First-principles data

Within rVV10, ordered Ta₀.₅Nb₀.₅PtS₃Se (Cm, no. 8) is found to have an E_f of -0.67 eV per atom.
In the lab, MgSc (Pm-3m) shows a = 3.594 Å (CsCl type, in two-phase alloy with 31.7 at.% Sc). B2 MgSc was studied in r²SCAN, where its a-axis length equals 3.597 Å, its ρ equals 2.471 g/cm3, its average nearest-neighbor distance equals 3.115 Å and its mean separation ⟨d⟩ between scandium and its 8 closest neighbors equals 3.115 Å.
LiGaSeS (I2₁2₁2₁, no. 24) was studied in DD-r2SCANH, where its theoretical band-gap energy equals 4.36 eV.
Within PET-OMat-S (machine-learned potential), HgPbS₂ (Cm, no. 8) is found to have a V/N of 30.6 A^3/atom.